B substituting for one Mo atom in the first layer of the Mo(110) surface was studied in RPBE on rescaled rev-vdW-DF2 geometries (remark: the same calculation in rev-vdW-DF2 missed its lab check on pure metals), where its energy change on replacing one molybdenum atom with boron drawn from gaseous BH3 less 3/2 H2, the removed atom going to solid molybdenum equals -0.23 eV and its segregation energy E_seg with respect to the same type of site at a depth of 4.4 Å (negative if this site is favoured) equals -1.28 eV.
The etch step (*O)Si(CH3)3 + FNO(g) → (*O)SiF(CH3)2 + CH3(NO)(g) (FNO replacing CH3) on tetragonal α-cristobalite SiO2(101) slab covered by 2.4 OSi(CH3)3 and 2.4 OH per nm² (periodic surface cell, 1.63 nm² in area) was studied in ωB97M-V//r²SCAN+rVV10 (remark: not checked against measurements; a structure isn't fully relaxed), where its ΔE_rxn (separated reactants → adsorbed products, before desorption) equals -2.49 eV.